Within HSE06, a neutral boron interstitial defect (B_i) in Hf2V3Co in R-3m (24-atom host supercell) is found to have a density of states within about 0.4 eV of the Fermi level of 0.553 states/eV per atom.
Within PBEsol, the (010) facet of Ge3SSeTe in Cm (film thickness 9.9 Å) is found to have an electron affinity of 4.2 eV.
RuRh4Ni in Pm was studied in PBEsol, where its volume equals 13 Å³ per atom.
Within r2SCAN, AgInTeS in I2_12_12_1 is found to have a volume of 29 Å³ per atom.
Within PBEsol, Co substituting for Fe in FeSi in Pm-3m (1 in 16) is found to have a density of states within about 0.4 eV of the Fermi level of 0.490 states/eV per atom, a spin polarisation near the Fermi level of 13.39 %, a net spin moment of the cell of 1.242 μB and a largest spin moment on one atom of 0.430 μB.
Within r2SCAN, the (11-20) surface of Hf2CSb in P63/mmc (6.8 Å film) is found to have a mean distance to the nearest neighbour of 2.368 Å, a distance between the film's outermost nuclei of 5.674 Å and a shortest distance between two atoms of 2.169 Å.
Phosphorus replacing carbon (P_C) in a sheet of CoC4N2H4Cl2 (1 of 8 replaced) was studied in HISS (remark: doubtful: the run may have ended in a false, metastable or unconverged electronic or spin state), where its electron affinity equals 4.3 eV.
Within PET-OMAD-S (machine-learned potential), TiNb5Rh4Cu4Al2 in Fmm2 is found to have a shear modulus (Hill average) of 46.66 GPa, a Young's modulus (Hill average) of 128.4 GPa, a highest zone-centre vibration of the computed cell of 312.0 cm⁻¹, an energy of mixing from Ti3Rh2Cu2Al and Nb3Rh2Cu2Al in the Pmm2 structure of -4.877 meV/atom, a Poisson's ratio (Hill average) of 0.376 and a longitudinal speed of sound in a polycrystal of 5.193 km/s.
SrPtGa in P-6m2 was studied in PBEsol, where its energy of formation equals -0.8 eV per atom.
Within r2SCAN, RuNi2Pt3 in Amm2 is found to have a net moment of 0.7 μB per atom.
The (11-20) facet of YAgS2 in P3m1 (film thickness 10.0 Å) was studied in r2SCAN+D3(BJ)-ATM, where its ionization potential equals 5.2 eV.
A neutral vacancy on the ruthenium sublattice (V_Ru) in MoRu4Al3 in P4/mmm (relative to the pure elements, supercell of 32 atoms) was studied in r2SCAN, where its defect formation energy equals 2.4 eV.
A neutral vacancy on the hafnium sublattice (V_Hf) in HfNiAuAl in P-3m1 (relative to the pure elements, supercell of 32 atoms) was studied in PBEsol, where its defect formation energy equals 3.5 eV.
ZrNi8 in I4/mmm was studied in PBEsol, where its volume equals 11 Å³ per atom.
Within r2SCAN+SOC, the (100) facet of MgGa2GeN4 in I-42m (film thickness 9.2 Å) is found to have an ionization potential of 6.1 eV.
InScAl2O6 in Cm was studied in r2SCAN (remark: doubtful: the cell and its end members may not have kept one structure), where its energy of mixing from InSc3O6 and InAl3O6 in the Cm structure equals 15.12 meV/atom.